Formula; Symmetry; Case; Method; Remark; Result
SrZrO3; Pnma; electrons; HSE06+SOC; -; "Seebeck coefficient at 600 K (doping 1e+18 per cm³) -638 μV/K; Seebeck coefficient at 600 K (doping 1e+19 per cm³) -441 μV/K; Seebeck coefficient at 600 K (doping 1e+20 per cm³) -258 μV/K; Seebeck coefficient at 600 K (doping 1e+21 per cm³) -113 μV/K"
α-Bi₂O₂(SeO₃); -; electrons; r²SCAN+SOC; -; "Seebeck coefficient at 600 K (doping 1e+18 per cm³) -644 μV/K; Seebeck coefficient at 600 K (doping 1e+19 per cm³) -446 μV/K; Seebeck coefficient at 600 K (doping 1e+20 per cm³) -250 μV/K; Seebeck coefficient at 600 K (doping 1e+21 per cm³) -74 μV/K"
tetragonal SrZnBi₂; I4/mmm; electrons; HSE06+SOC; -; "Seebeck coefficient at 600 K (doping 1e+18 per cm³) -33 μV/K; Seebeck coefficient at 600 K (doping 1e+19 per cm³) -35 μV/K; Seebeck coefficient at 600 K (doping 1e+20 per cm³) -52 μV/K; Seebeck coefficient at 600 K (doping 1e+21 per cm³) -78 μV/K"
SrBi2O6; P63/mcm; electrons; HSE06+SOC; -; "Seebeck coefficient at 600 K (doping 1e+18 per cm³) -479 μV/K; Seebeck coefficient at 600 K (doping 1e+19 per cm³) -284 μV/K; Seebeck coefficient at 600 K (doping 1e+20 per cm³) -118 μV/K"
antiperovskite Ho₃AlC; -; electrons; HSE06 hybrid DFT; -; "Seebeck coefficient at 600 K (doping 1e+18 per cm³) -32 μV/K; Seebeck coefficient at 600 K (doping 1e+19 per cm³) -33 μV/K; Seebeck coefficient at 600 K (doping 1e+20 per cm³) -45 μV/K; Seebeck coefficient at 600 K (doping 1e+21 per cm³) -50 μV/K"
monoclinic La₃Si₃Cl₂; C2/m; electrons; r²SCAN+SOC; The undoped crystal's own electrons and holes change the coefficient by 10 μV/K or more up to 10²¹ per cm³ at 300 K, up to 10²¹ at 600 K and up to 10²¹ at 900 K, and the second set's often at heavier doping and lower temperature too. Those values hang on the overlap, and on giving electrons and holes the same relaxation time. r2SCAN can close a real gap. HSE06 gives these bands no gap; "Seebeck coefficient at 600 K (doping 1e+18 per cm³) -17 μV/K; Seebeck coefficient at 600 K (doping 1e+19 per cm³) -17 μV/K; Seebeck coefficient at 600 K (doping 1e+20 per cm³) -17 μV/K; Seebeck coefficient at 600 K (doping 1e+21 per cm³) -16 μV/K"
Cs₃HSe₂O₈ phase III; -; holes; r²SCAN+SOC; The holes are so heavy that they may hop rather than move in bands, which the calculation assumes; "Seebeck coefficient at 600 K (doping 1e+18 per cm³) 845 μV/K; Seebeck coefficient at 600 K (doping 1e+19 per cm³) 646 μV/K; Seebeck coefficient at 600 K (doping 1e+20 per cm³) 448 μV/K; Seebeck coefficient at 600 K (doping 1e+21 per cm³) 250 μV/K"
NaLaTiO4; P4/nmm; holes; HSE06+SOC; The holes are so heavy that they may hop rather than move in bands, which the calculation assumes; "Seebeck coefficient at 600 K (doping 1e+18 per cm³) 857 μV/K; Seebeck coefficient at 600 K (doping 1e+19 per cm³) 659 μV/K; Seebeck coefficient at 600 K (doping 1e+20 per cm³) 460 μV/K; Seebeck coefficient at 600 K (doping 1e+21 per cm³) 261 μV/K"
tetragonal Zn₂GeS₄; I4̄2m; holes; HSE06+SOC; -; "Seebeck coefficient at 600 K (doping 1e+18 per cm³) 753 μV/K; Seebeck coefficient at 600 K (doping 1e+19 per cm³) 555 μV/K; Seebeck coefficient at 600 K (doping 1e+20 per cm³) 359 μV/K; Seebeck coefficient at 600 K (doping 1e+21 per cm³) 179 μV/K"
CuAl(SO4)2; C2/m; electrons; HSE06+SOC; -; "Seebeck coefficient at 600 K (doping 1e+18 per cm³) -520 μV/K; Seebeck coefficient at 600 K (doping 1e+19 per cm³) -324 μV/K; Seebeck coefficient at 600 K (doping 1e+20 per cm³) -144 μV/K"
orthorhombic Al₂Mo₃O₁₂; -; holes; r²SCAN+SOC; -; "Seebeck coefficient at 600 K (doping 1e+18 per cm³) 771 μV/K; Seebeck coefficient at 600 K (doping 1e+19 per cm³) 573 μV/K; Seebeck coefficient at 600 K (doping 1e+20 per cm³) 375 μV/K; Seebeck coefficient at 600 K (doping 1e+21 per cm³) 185 μV/K"
elpasolite K₂NaScF₆; -; holes; r²SCAN+SOC; The holes are so heavy that they may hop rather than move in bands, which the calculation assumes; "Seebeck coefficient at 600 K (doping 1e+18 per cm³) 872 μV/K; Seebeck coefficient at 600 K (doping 1e+19 per cm³) 674 μV/K; Seebeck coefficient at 600 K (doping 1e+20 per cm³) 475 μV/K; Seebeck coefficient at 600 K (doping 1e+21 per cm³) 276 μV/K"
monoclinic Sn₂OF₅; C2/m; holes; HSE06+SOC; -; "Seebeck coefficient at 600 K (doping 1e+18 per cm³) 762 μV/K; Seebeck coefficient at 600 K (doping 1e+19 per cm³) 564 μV/K; Seebeck coefficient at 600 K (doping 1e+20 per cm³) 366 μV/K; Seebeck coefficient at 600 K (doping 1e+21 per cm³) 165 μV/K"
orthorhombic BaSn₂O₃; Imma; electrons; HSE06+SOC; -; "Seebeck coefficient at 600 K (doping 1e+18 per cm³) -553 μV/K; Seebeck coefficient at 600 K (doping 1e+19 per cm³) -356 μV/K; Seebeck coefficient at 600 K (doping 1e+20 per cm³) -171 μV/K; Seebeck coefficient at 600 K (doping 1e+21 per cm³) -47 μV/K"
triclinic Sb₃SeS₃; P1̄; electrons; r²SCAN+SOC; The undoped crystal's own electrons and holes change the coefficient by 10 μV/K or more up to 10²¹ per cm³ at 300 K, up to 10²¹ at 600 K and up to 10²¹ at 900 K, and the second set's often at heavier doping and lower temperature too. Those values, of which some even have their sign reversed, hang on the overlap, and on giving electrons and holes the same relaxation time. r2SCAN can close a real gap. HSE06 gives these bands no gap; "Seebeck coefficient at 600 K (doping 1e+18 per cm³) -3 μV/K; Seebeck coefficient at 600 K (doping 1e+19 per cm³) -3 μV/K; Seebeck coefficient at 600 K (doping 1e+20 per cm³) -2 μV/K; Seebeck coefficient at 600 K (doping 1e+21 per cm³) 1 μV/K"
tetragonal CuAl₃P₂Se₂; P4̄m2; electrons; r²SCAN+SOC; The undoped crystal's own electrons and holes change the coefficient by 10 μV/K or more up to 10¹⁸ per cm³ at 900 K, and the second set's often at heavier doping and lower temperature too. Those values hang on the gap, and on giving electrons and holes the same relaxation time. r2SCAN usually makes a gap too narrow. HSE06 gives these bands a gap of 1.87 eV; "Seebeck coefficient at 600 K (doping 1e+18 per cm³) -569 μV/K; Seebeck coefficient at 600 K (doping 1e+19 per cm³) -372 μV/K; Seebeck coefficient at 600 K (doping 1e+20 per cm³) -186 μV/K; Seebeck coefficient at 600 K (doping 1e+21 per cm³) -58 μV/K"